Computed values

At the LDA level, Re₂Cr intermetallic in P3̄m1, No. 164 (+2.4% biaxial strain in the (10-10) plane) shows a DOS within ~0.2 eV of EF of 1.069 states/eV per atom, a strain energy of 25.75 meV atom⁻¹ and an average in-plane stress (tensile positive) of 11.83 GPa.
At the PBEsol level, Ti2O3 in R-3c (on the lattice of V2O3) shows a DOS within ~0.2 eV of EF of 0.502 states/eV per atom.
According to vdW-DF, CoCu in P-6m2 (+0.8% biaxial strain in the (10-10) plane) has a DOS within ~0.2 eV of EF of 0.986 states/eV per atom, a mean Fermi speed of 3.278 10⁵ m/s, a spin polarization near EF of -66.55 % and a maximum atom-resolved spin moment of 1.595 μB.
At the r2SCAN level, Li3Cu in Pm-3m shows a DOS within ~0.2 eV of EF of 0.345 states/eV per atom.
According to RPBE, copper in I4/mmm, No. 139 has a DOS within ~0.2 eV of EF of 0.300 states/eV per atom and a mean Fermi speed of 10.88 10⁵ m/s.
At the SCAN level, Co₇GeSi in P3m1, No. 156 (at 9 GPa) shows a DOS within ~0.2 eV of EF of 0.646 states/eV per atom, a spin polarization near EF of -44.31 % and a maximum atom-resolved spin moment of 1.831 μB.
According to LDA, AuLi intermetallic in P6₃/mmc, No. 194 has a DOS within ~0.2 eV of EF of 0.239 states/eV per atom and a mean Fermi speed of 8.265 10⁵ m/s.
According to PBEsol, FeCoPtNi intermetallic in Pmmm, No. 47 (+3% shear strain between [010] and [100]) has a DOS within ~0.2 eV of EF of 0.719 states/eV per atom, a mean Fermi speed of 3.532 10⁵ m/s, a spin polarization near EF of -44.52 %, a maximum atom-resolved spin moment of 2.835 μB, a strain energy of 6.251 meV atom⁻¹ and a tangential stress of 5.484 GPa.
According to r2SCAN, CoCu₄ intermetallic in R3̄m, No. 166 has a DOS within ~0.2 eV of EF of 0.417 states/eV per atom, a spin polarization near EF of -33.88 % and a maximum atom-resolved spin moment of 1.903 μB.
At the LAK level, Ni₃Ag₂CuSn₂ intermetallic in Pmm2, No. 25 shows a DOS within ~0.2 eV of EF of 0.489 states/eV per atom.
According to LDA, LaMgSi in I41md (on the lattice of LaAlSi) has a DOS within ~0.2 eV of EF of 0.803 states/eV per atom.
At the PBEsol level, Nb₂CN in R3̄m, No. 166 (+2% biaxial strain in the (10-10) plane, other dimensions held) shows a DOS within ~0.2 eV of EF of 0.316 states/eV per atom, a mean Fermi speed of 7.052 10⁵ m/s, a strain energy of 18.46 meV atom⁻¹ and an average in-plane stress (tensile positive) of 13.37 GPa.